DFT results

When a sulfur-on-phosphorus substitution in BaGe$_2$P$_2$ (P4$_2$mc) is calculated with r²SCAN with HSE06 band edges, the donor level (+/0) above E$_v$ is 1.24 eV and the donor level (+/0) below E$_c$ is 0.01 eV.
We ran DFT (r2SCAN) on a Sc$_2$O$_2$S(10$\bar{1}$0) slab (P6$_3$/mmc) (top layer half a layer of S, then ScO, from the bulk band edges) and found that its ionization potential (IP) is 6.03 eV.
When a pair made of an oxygen-on-carbon substitution and a titanium-on-silicon substitution in 4H-SiC is calculated with hybrid DFT (HSE06), the binding energy E$_b$ for (O$_{\mathrm{C}}$–Ti$_{\mathrm{Si}}$)$^{2+}$ from O$_{\mathrm{C}}^{2+}$ + Ti$_{\mathrm{Si}}^{0}$ (> 0 is attractive) is 0.89 eV, the binding energy E$_b$ for (O$_{\mathrm{C}}$–Ti$_{\mathrm{Si}}$)$^{+}$ from O$_{\mathrm{C}}^{+}$ + Ti$_{\mathrm{Si}}^{0}$ (> 0 is attractive) is 1.44 eV, the binding energy E$_b$ for (O$_{\mathrm{C}}$–Ti$_{\mathrm{Si}}$)$^{0}$ from O$_{\mathrm{C}}^{0}$ + Ti$_{\mathrm{Si}}^{0}$ (> 0 is attractive) is 1.49 eV and the binding energy E$_b$ for (O$_{\mathrm{C}}$–Ti$_{\mathrm{Si}}$)$^{-}$ from O$_{\mathrm{C}}^{0}$ + Ti$_{\mathrm{Si}}^{-}$ (> 0 is attractive) is 1.89 eV.
When a manganese-on-indium substitution in InAl$_3$N$_4$ (Cm) is calculated with r²SCAN with HSE06 band edges, the unpaired-electron count n$_{unp}$ at a net charge of +2 is 2, the unpaired-electron count n$_{unp}$ at a net charge of +1 is 3, the unpaired-electron count n$_{unp}$ at a net charge of 0 is 4 and the unpaired-electron count n$_{unp}$ at a net charge of -1 is 5.